α-Si3N4 [P31c], Ga substituting for Si (site 2 of 2), 1 in 12 by DFT (LDA) (remark: doubtful: it includes the strain energy of another functional's geometry) -> substitution energy 3.74 eV
BP, neutral B vacancy in a sheet, 32-atom cell by DFT (LDA) -> work function 5.45 eV
triclinic GeSi11 [P1] by DFT-PBE -> lattice constant a 5.497 Å, lattice constant b 6.732 Å, lattice constant c 7.773 Å
monoclinic Cd2MgS4Zn [Cm] by DFT-PBEsol -> shortest distance between two atoms 2.337 Å
elemental silver, (001) surface slab, approximately 10 Å thick, with Au on the outermost Ag sites by RPBE -> work function 4.77 eV
trigonal CN5Zr6 [P-3m1], neutral Zr vacancy defect (site 3 of 3), 36-atom simulation cell by DFT-r2SCAN -> density of states within about 0.4 eV of the Fermi level 0.264 states/eV per atom
cubic Al4NiRu3 [Im-3m], Co substituting for Ni, site fraction 1/4 by DFT-r2SCAN -> substitution energy 0.61 eV
tetragonal Ge3Si2Sn(100) surface [I-4m2], H-terminated 4.1 Å slab by DFT-HSE06 -> computed band gap 2.20 eV
KRb3Bi8 [P-4m2] by PET-MAD-S 1.6 (machine-learned potential) (remark: doubtful) -> energy of mixing from KBi2 and RbBi2 in the Fd-3m structure -0.451 meV/atom
monoclinic cadmium thioaluminate [C2] by WC (remark: doubtful) -> hole mass (harmonic mean over directions) 1.794 m_e
rhombohedral As3GaIn4P2(11-20) surface [R3m], d_slab = 4.2 Å by DFT-PBEsol -> electron affinity 3.66 eV
wurtzite zinc(II) oxide(11-20) surface, d_slab = 4.9 Å by DFT (LDA) -> ionization energy 6.46 eV; vs measured: ZnO (P63mc): ionisation energy 7.82 eV (photothreshold)
orthorhombic GeSi5W3(010) surface [Fmm2], d_slab = 13.7 Å by DFT-PBEsol -> surface energy 2.60 J/m2
orthorhombic hafnium orthosilicate(010) surface [Cmmm], d_slab = 9.8 Å by HSE06@PBE -> electron affinity 5.10 eV
tetragonal LaRhSi3(100) surface [I4mm], d_slab = 6.4 Å by rev-vdW-DF2 (remark: doubtful: the k-mesh, or the interpolation on it, may be too coarse) -> density of states within about 0.2 eV of the Fermi level 0.399 states/eV per atom
ordered W0.5Mo0.5S2, two-dimensional crystal by DFT-PBEsol -> ionization energy 5.86 eV
RuIr [P4/mmm], (110) surface, 7.7 Å film by DFT-PBEsol -> computed band gap 0.00 eV
tetragonal ordered Ge0.5Si0.5O2(110) surface [I4_1md], d_slab = 8.6 Å by rigid-ion Morse (force field) -> surface energy 1.87 J/m2
monoclinic CuF4Na2(010) surface [P2_1/c], d_slab = 13.8 Å by revPBE -> largest spin moment on one atom 0.717 μB
WC-type niobium mononitride, C substituting for N, biaxial ε∥ = -0.5% on (0001), 12.5% C by DFT-PBEsol (remark: doubtful) -> density of states within about 0.4 eV of the Fermi level 0.253 states/eV per atom
tetragonal CoHf2Mn(110) surface [P4/mmm], d_slab = 8.8 Å by LDA (VWN) (remark: doubtful: it includes the strain energy of another functional's geometry) -> surface energy 2.55 J/m2
3R-MoSe2 [R3m], As substituting for Se (site 2 of 2), 1 in 24 by r2SCAN+D3(BJ) -> substitution energy 1.48 eV
CoRhAl4 [R-3m] by DFT-PBE -> lattice constant a 4.064 Å, lattice constant c 20.06 Å, density 4.686 g/cm³, mean distance to the nearest neighbour 2.446 Å, shortest distance between two atoms 2.407 Å
orthorhombic Al2InP3(100) surface [Imm2], d_slab = 4.0 Å by HSE06@PBE -> computed band gap 2.97 eV